{"formula": "Cs2ZrCl6", "sg": "P-3m1", "case": "+1% uniaxial strain along [1-100]", "xc": "PET-OMAD-S (machine-learned potential)", "lowest q = 0 optical phonon frequency ν_opt (minus sign if imaginary) [cm^-1]": 41.44}
{"formula": "Sr3CdIn2", "sg": "P4/mmm", "xc": "PET-OMat-S (machine-learned potential)", "lowest q = 0 optical phonon frequency ν_opt (minus sign if imaginary) [cm^-1]": 53.65}
{"formula": "K2SnGeTe4", "sg": "Fmm2", "xc": "r2SCAN meta-GGA", "lowest q = 0 optical phonon frequency ν_opt (minus sign if imaginary) [cm^-1]": 16.48}
{"formula": "barium silver germanide BaAg3Ge", "sg": "I4mm", "case": "in the BaAg3Pb lattice", "xc": "GGA-PBEsol", "lowest q = 0 optical phonon frequency ν_opt (minus sign if imaginary) [cm^-1]": 13.29}
{"formula": "δ′-NbN", "sg": "P6_3/mmc", "case": "+1.6% axial strain in the [0001] direction", "xc": "DFT-LDA", "lowest q = 0 optical phonon frequency ν_opt (minus sign if imaginary) [cm^-1]": 184.3}
{"formula": "Cd3Hg3S4Se2", "sg": "P3m1", "xc": "GGA-PBEsol", "lowest q = 0 optical phonon frequency ν_opt (minus sign if imaginary) [cm^-1]": 18.45}
{"formula": "HfZr2SiC4", "sg": "P3m1", "xc": "GGA-PBEsol", "lowest q = 0 optical phonon frequency ν_opt (minus sign if imaginary) [cm^-1]": 45.16}
{"formula": "TiNbRu2 intermetallic", "sg": "P4/mmm", "case": "[100]–[001] shear strain: +3.6%", "xc": "HSE12", "lowest q = 0 optical phonon frequency ν_opt (minus sign if imaginary) [cm^-1]": 137.6}